First-principles data

Within r2SCAN meta-GGA, a (10-17)-oriented surface of Ca3Ni3Au2 in R-3m (treated as non-magnetic) is found to have a specific surface energy of 0.9 J m-2.
CuAl5O9 in P321 was studied in r2SCAN meta-GGA, where its calculated density equals 4.38 g/cm³, its formation energy with respect to competing phases equals 26 meV/atom and its cohesive energy equals 6.00 eV/atom.